Simulation summary

formula; system; method; remark; binding energy offset of the hafnium 4f7/2 photoemission peak from the substrate's own peak [eV]; initial-state part of BE(Hf 4f7/2) − BE(substrate Hf 4f7/2) [eV]; final-state (screening) contribution to the Hf 4f7/2 binding energy shift from the substrate line [eV]
HfO2 (amorphous, 6.7 surface OH per nm²); "surface Hf atom (bonded to 6 O, and to Cl of the adsorbate; 1.3 Å below the adsorbate-free surface's top heavy atom) beside reacted SiH3Cl (split into SiH3 (on O) and Cl (on Hf)), θ = 0.84 nm⁻²"; r²SCAN ΔSCF on r²SCAN+rVV10 geometries; "its lab check passed, but had no case like this; one small patch, and a learned potential made the glass; other products may be lower; less sure for a transition metal in a compound"; 0.89; 0.68; 0.21